Calculations on MgAlY6C2 in P4/mmm (1 + 1 superlattice) with MACE-MPA-0 (machine-learned potential) yield a Voigt–Reuss–Hill shear modulus of 48.53 GPa, a Young's modulus (Voigt–Reuss–Hill average) of 118.6 GPa, a VRH Poisson's ratio of 0.222, a longitudinal sound velocity v_l (polycrystalline) of 5.649 km s⁻¹, a transverse acoustic velocity v_T in polycrystalline form of 3.376 km s⁻¹ and a Debye temperature from elastic constants of 387.0 K.

With EAM (force field), we obtain for Fe1 Ni4 Pd1 in P-3m1 (periodic 1/1 multilayer) a Voigt–Reuss–Hill shear modulus of 58.59 GPa, a Young's modulus (Voigt–Reuss–Hill average) of 155.8 GPa, an elastic constant C11 of 256.4 GPa, an elastic constant C12 of 112.6 GPa, an elastic constant C13 of 89.13 GPa and an elastic constant C33 of 273.7 GPa.

Calculations on Au1 Cu1 Ni4 in P-3m1 (periodic 1/1 multilayer) with SevenNet-l3i5 (machine-learned potential) yield a Voigt–Reuss–Hill shear modulus of 46.00 GPa, a Young's modulus (Voigt–Reuss–Hill average) of 123.9 GPa, an elastic constant C11 of 204.0 GPa, an elastic constant C12 of 89.15 GPa, an elastic constant C13 of 101.7 GPa and an elastic constant C33 of 222.7 GPa.

Calculations on Co2 Ge2 Mo1 Pd1 in P4mm with PET-OMat-S (machine-learned potential) yield a Voigt–Reuss–Hill shear modulus of 57.52 GPa, a Young's modulus (Voigt–Reuss–Hill average) of 155.3 GPa, an elastic constant C11 of 220.8 GPa, an elastic constant C12 of 141.2 GPa, an elastic constant C13 of 135.6 GPa and an elastic constant C33 of 305.5 GPa.